B3LYP-D4/C-PCM gives the intermediate in the aqueous cleavage of the Si-Si bond of Si(OSiH3)2(SiH3)-SiH3 (a cluster model of silicon under its native oxide) by water (3 further explicit waters, in pure water, direct path with no adduct; at this point: with the bond broken and a new group on the center) a Si-Si distance (bond to the leaving group) of 4.050 Å.
B3LYP-D4/C-PCM gives the first intermediate in the aqueous cleavage of the Si-Si bond of Si(OH)3-SiH2OH (a cluster model of silicon) by OH⁻ (3 further explicit waters, etchant at 1 mol/L, associative path; at this point: adduct) a Si-Si distance (bond to the leaving group) of 2.353 Å.
B3LYP-D4/C-PCM gives the first transition state in the aqueous oxidation of the Si-Si bond of SiH(SiH3)2-SiH3 (a cluster model of silicon) by H2O2 (3 further explicit waters, etchant at 1 mol/L, multistep oxidation; at this point: Si-O forms and 2 H transfers) a Si-Si distance (bond to the leaving group) of 2.359 Å and a magnitude of the imaginary frequency of 359 cm-1.
B3LYP-D4/C-PCM gives the transition state in the aqueous cleavage of the Si-Si bond of Si(SiH3)F2-SiH3 (a cluster model of silicon) by acid hydrolysis with H3O⁺ (3 further explicit waters, etchant at 1 mol/L, direct path with no adduct; at this point: Si-O forms, Si-Si breaks and H transfer) a Si-Si distance (bond to the leaving group) of 3.401 Å, a magnitude of the imaginary frequency of 77 cm-1, a Si-O distance (forming bond) of 1.660 Å and an angle between the forming bond and the bond to the leaving group of 73 degrees.